Simulation summary

Compound & Space group & System & Method & Remark & Highest-frequency Γ mode without LO–TO splitting [cm⁻¹] \\
\hline
Pd2CuSn4 & R-3m & - & PBEsol & without LO-TO splitting & 223 \\
Al3B2As5 & R3m & at the lattice parameters of Ga3B2As5 & r²SCAN & without LO-TO splitting & 671 \\